compound & symmetry & case & functional & remark & result \\
\hline
Ba2SrTi3O9 (barium strontium titanium oxide) & P4mm & +2.4% biaxial strain in the (001) plane & PET-OMAD-S (machine-learned potential) & - & E(ε) − E(0) 12.94 meV/atom; average in-plane stress (tensile positive) 6.769 GPa \\
SnPtSe4 (tin platinum selenide) & - & isolated sheet, +0.75% biaxial strain in its plane & DFT-PBEsol & - & E(ε) − E(0) 1.079 meV/atom; mean in-plane stress (σ_xx + σ_yy)/2 (negative in compression) 0.635 N/m \\
BaSrRu2O6 (barium strontium ruthenium oxide) & Imm2 & +2.25% shear strain between [001] and [100] & PET-OMat-S (machine-learned potential) & - & E(ε) − E(0) 0.659 meV/atom; shear stress 1.125 GPa \\
β-Si3N4 & P63/m & +2.25% shear strain between [0001] and [11-20] & PET-OMAD-S (machine-learned potential) & - & E(ε) − E(0) 1.450 meV/atom; shear stress 2.079 GPa \\
cubic cadmium sulphide & F-43m & +4.5% shear strain between [001] and [110] & DFT-PBEsol & - & E(ε) − E(0) 4.097 meV/atom; shear stress 1.175 GPa \\
HfMoN2 (hafnium molybdenum nitride) & P-6m2 & +1.5% biaxial strain in the (0001) plane, other dimensions held & PET-OMAD-S (machine-learned potential) & - & E(ε) − E(0) 9.006 meV/atom; average in-plane stress (tensile positive) 8.884 GPa \\
Ti6BSi2 & P-62m & +1.5% shear strain between [1-100] and [0001] & PW91 & doubtful: it includes the strain energy of another functional's geometry & E(ε) − E(0) 1.247 meV/atom \\
ordered W0.5Mo0.5S2 & - & isolated sheet, +1.5% biaxial strain in its plane & DFT-PBE & - & E(ε) − E(0) 6.417 meV/atom; mean in-plane stress (σ_xx + σ_yy)/2 (negative in compression) 2.402 N/m \\